First-principles data

ZrTaSe2Te2 (space group P2/m), neutral point defect Te_Ta, 24 atoms per supercell, pure elements as reference; DFT-PBE (remark: doubtful: it includes the strain energy of another functional's geometry); defect formation energy 2.97 eV
ordered Hf0.5Zr0.5O2 (space group P-4m2), with +2.4% equibiaxial strain applied parallel to (001); HSE06@PBE; calculated widest gap near the Fermi level 5.826 eV; calculated gap between filled and empty levels 5.826 eV